Computed values

When SnMgSrO$_4$ (Pmc2$_1$, #26) is calculated with r2SCAN, the v$_{sat}$ (textbook estimate) is 1.49 10⁵ m/s.
When Al$_2$SrO$_4$ (C2, #5) is calculated with r2SCAN, the v$_{sat}$ (textbook estimate) is 0.90 10⁵ m/s.